First-principles data

Calculations on the Si–Mg complex (Si_B–Mg_B) in cubic boron nitride (charge +1, spin 1/2, about Cs symmetry, nucleus: B with 4 N at 1.55 to 1.57 Å, 2.7 Å from the atom with the most spin) with HSE yield a ¹¹B nuclear quadrupole coupling eQV_zz/h of -0.21 MHz, an EFG asymmetry parameter η of 0.46, a net unpaired spin inside the atomic Voronoi polyhedron of -0.004 electrons, a l = 0 projected spin population in the atom's PAW sphere of -0.001 electrons and a l = 1 component of the spin population in the atom's PAW sphere of -0.003 electrons.